| Crystal | Method | Remark | Result |
|---|---|---|---|
| Fm-3m ScN(100) on Pmc21 InGaN2(010) [wurtzite (10-10)] | r2SCAN+rVV10 | - | work of separation 1.40 J/m^2; shortest distance across the interface 2.20 angstrom; interface dipole Δ -0.635 eV |
| TmTl(110) (Pm-3m)/CoSi2(110) (Fm-3m) interface, coincidence cell 2 | r2SCAN+rVV10 | - | work of separation 2.68 J/m^2; shortest distance across the interface 2.77 angstrom; contact potential difference Φ(film) − Φ(substrate) -1.14 eV |
| Sn-terminated Ti2SnC(0001)/Ag(111) interface | r2SCAN+rVV10 | - | work of separation 1.87 J/m^2; adhesion energy Wad (capped at twice the metal's surface energy) 1.87 J/m^2; contact angle 59.6 °; metal–substrate distance 2.60 angstrom |
| MgAg(111) (Pm-3m)/KSmS2(0001) (R-3m) interface | r2SCAN+rVV10 | this method failed a lab check: work of separation | work of separation 0.263 J/m^2 |
| NdCd(110) (Pm-3m)/CaCd2As2(0001) (P-3m1) interface | r2SCAN+rVV10 | this method failed a lab check: work of separation | work of separation 1.57 J/m^2 |
| MoO2(100) (P21/c)/CuTe(001) (Pmmn) interface, coincidence cell 2 | r2SCAN+rVV10 | - | work of separation 0.475 J/m^2; shortest distance across the interface 2.95 angstrom; contact potential difference Φ(film) − Φ(substrate) -0.398 eV |
| Si3N4(0001) (P63/m)/MgAl2Se4(0001) (R-3m) interface | r2SCAN+rVV10 | - | work of separation 0.398 J/m^2; shortest distance across the interface 2.69 angstrom; interface dipole Δ 1.68 eV |
| PbSe(111) (Fm-3m)/La2O3(0001) (P-3m1) interface | r2SCAN+rVV10 | - | work of separation 0.298 J/m^2; shortest distance across the interface 2.46 angstrom; interface dipole Δ 0.402 eV |
| HfC(100) (Fm-3m)/Ru(0001) (P63/mmc) interface | r2SCAN+rVV10 | - | work of separation 3.37 J/m^2; shortest distance across the interface 2.15 angstrom; contact potential difference Φ(film) − Φ(substrate) -0.958 eV |
| Sr3BiN(110) (Pm-3m)/CaNb2O6(010) (Pbcn) interface | r2SCAN+rVV10 | - | work of separation 0.792 J/m^2; shortest distance across the interface 2.44 angstrom; interface dipole Δ -1.86 eV |
| MgSb2O6(100) (P42/mnm)/BaS(100) (Fm-3m) interface | r2SCAN+rVV10 | - | work of separation 0.939 J/m^2; shortest distance across the interface 2.48 angstrom; interface dipole Δ 3.21 eV |
| CdSe(110) (F-43m)/HfO2(100) (P42/nmc) interface | r2SCAN+rVV10 | - | work of separation 0.726 J/m^2; shortest distance across the interface 2.16 angstrom; interface dipole Δ 0.936 eV |
| RuSi(110) (P213)/SiO2(01-11) (P3221) interface | r2SCAN+rVV10 | - | work of separation 1.39 J/m^2; shortest distance across the interface 1.67 angstrom; interface dipole Δ 0.217 eV |
| SrCN2(01-12) (R-3m)/GaAs(110) (F-43m) interface | r2SCAN+rVV10 | - | work of separation 0.863 J/m^2; shortest distance across the interface 2.19 angstrom; interface dipole Δ -2.79 eV |
| ZrGe2(021) (Cmcm)/Ge2Sb2Te5(0001) (P-3m1) interface | r2SCAN+rVV10 | this method failed a lab check: work of separation | work of separation 0.456 J/m^2 |
| Ag5SbS4(010) (Cmc21)/Bi2Te2Se(0001) (R-3m) interface, coincidence cell 2 | r2SCAN+rVV10 | - | work of separation 0.236 J/m^2; shortest distance across the interface 3.40 angstrom; interface dipole Δ 0.196 eV |